According to LDA, a (100)-oriented surface of Mg2AuGaSe4 (space group I-42m) (14.8 Å thick film) has an ionization potential of 5.99 eV.

At the HSE level, a (001)-oriented surface of Co8Al (space group I4/mmm) (5.2 Å thick film) (remark: doubtful: the cells may be in different spin or electronic states, so their differences needn't come from the stated change) shows a WF of 4.25 eV.

According to r2SCAN+SOC, a (100)-oriented surface of Pd8SbSe2 (space group C2/m) (20.9 Å thick film) (remark: doubtful: it includes the strain energy of another functional's geometry) has a γ_surf of 0.59 J m⁻².

At the HSE level, the neutral Va_Si defect (next to 4 Mo, 2 Si and 4 Ta) in Ta2WMo2Si3 (space group C2/c) (32-atom simulation cell, with respect to the elemental phases) (remark: doubtful: it includes the strain energy of another functional's geometry) shows a defect formation enthalpy ΔHf of 2.91 eV.

At the EAM (force field) level, MgPtNiAl (space group F-43m) shows a lowest q = 0 optical phonon frequency ν_opt (minus sign if imaginary) of 116.6 1/cm.

According to r²SCAN, Ca2ZnCdAs2 (space group P2/m) has a hole eff. mass (directional harmonic avg.) of 0.592 m_0.

According to sX-LDA, a (001)-oriented surface of potassium dichloroiodate (KICl2) (space group C2/c) (8.7 Å thick film) has an ionization potential of 7.13 eV.

At the HSE level, a (101) surface slab of LaSc5Zn4 (around 10 Å in thickness, indices relative to the ordered structure's axes, outermost Sc exchanged for Zr) shows a WF of 3.66 eV.

At the r2SCAN+rVV10 level, a (110)-oriented surface of V4W3Cr (space group P4/mmm) (4.3 Å thick film) shows a WF of 4.83 eV.

At the BEEF-vdW level, a (11-20)-oriented surface of In3Cu2Co2Sb3 (space group P3m1) (4.1 Å thick film) shows an electronic DOS in a window of about ±0.2 eV centered on the Fermi energy of 0.749 states/eV per atom.

According to LDA, the neutral Y_i defect in CaY3Ag4 (space group P4/mmm) (32-atom simulation cell, with respect to the elemental phases) (remark: doubtful: it includes the strain energy of another functional's geometry) has a defect formation enthalpy ΔHf of 2.00 eV.

At the HSE level, the As_Sn defect in stannite-type copper cadmium tin sulfide (on 1 of 4 sublattice sites) (remark: doubtful: it includes the strain energy of another functional's geometry) shows a substitutional energy of 2.09 eV.

At the r²SCAN level, the neutral Va_Cu defect in Nb6NiCu (space group I4/mmm) (32-atom simulation cell, with respect to the elemental phases) shows a defect formation enthalpy ΔHf of 1.57 eV.

At the GGA-PBEsol level, Ta6Ru7 (space group R-3m) shows an electronic DOS in a window of about ±0.4 eV centered on the Fermi energy of 1.125 states/eV per atom.

At the GGA-PBEsol level, the neutral Va_O defect (site 1 of 2) in Rb2Zn3O4 (space group C2/c) (36-atom simulation cell, with respect to the elemental phases) shows a defect formation enthalpy ΔHf of 3.98 eV.

At the CAM-B3LYP level, LaScAs2Te2 (space group Pmn2_1) (remark: doubtful: it includes the strain energy of another functional's geometry) shows a formation energy referenced to the Pnma phases of ScAsTe and LaAsTe of 16.15 meV atom⁻¹.

According to v2-sregTM, PtAu8Ag6 (space group R-3) has an electronic DOS in a window of about ±0.4 eV centered on the Fermi energy of 0.272 states/eV per atom.

According to HSE, the (100) surface of CuInTe2 (space group Pmn21) (6.6 Å film) has a calculated band-gap energy of 1.18 eV. Experimentally, bulk CuInTe2 (chalcopyrite, I-42d) has a band gap of 0.95 eV (298 K).

According to rVV10, the neutral O_i defect in TiBr2I (space group Amm2) (32-atom simulation cell) (remark: doubtful: the average over energy may be far from the value at the Fermi level itself, and can even change the other way) has an electronic DOS in a window of about ±0.4 eV centered on the Fermi energy of 0.805 states/eV per atom.

According to r²SCAN, the (100) surface of Hf2ZrNbN4 (space group I-4m2) (6.7 Å film) has an average nearest-neighbor distance of 2.171 Å, a slab thickness d between the centres of the outermost atoms of 4.738 Å and a smallest interatomic separation of 2.022 Å.

According to HISS+SOC, a (10-10)-oriented surface of AuIn (space group P6_3/mmc) (14.9 Å thick film) (remark: doubtful) has an electronic DOS in a window of about ±0.2 eV centered on the Fermi energy of 0.327 states/eV per atom.

According to GGA-PBEsol, fluorite-type cobalt disilicide (space group Fm-3m) has an electronic DOS in a window of about ±0.4 eV centered on the Fermi energy of 0.372 states/eV per atom.

According to r²SCAN, the (001) surface of Y2Ta2C3 (space group C2/m) (16.3 Å film) has a calculated band-gap energy of 0.00 eV.

At the HSE level, a (101)-oriented surface of TaCu5 (space group P4/mmm) (5.2 Å thick film) shows a WF of 4.47 eV.